Simulation summary

We ran DD-RSH-CAM on Mo on In's site in InAlP2 (P-4m2) and found that its distance from the Mo atom to its nearest neighbour, P (charge +1) is 2.39 Å, its displacement of the Mo atom from the lattice site (charge +1) is 0.02 Å, its distance from the Mo atom to its nearest neighbour, P (charge 0) is 2.43 Å, its displacement of the Mo atom from the lattice site (charge 0) is 0.03 Å, its distance from the Mo atom to its nearest neighbour, P (charge -1) is 2.45 Å and its displacement of the Mo atom from the lattice site (charge -1) is 0.02 Å.
We ran r²SCAN on a molybdenum dopant on an aluminum site in ordered In0.25Al0.75P (#215) (atomically ordered alloy) (remark: this charge state isn't settled) and found that its distance from the Mo atom to its nearest neighbour, P (charge 0) is 2.43 Å, its displacement of the Mo atom from the lattice site (charge 0) is 0.01 Å, its distance from the Mo atom to its nearest neighbour, P (charge -1) is 2.37 Å and its displacement of the Mo atom from the lattice site (charge -1) is 0.00 Å.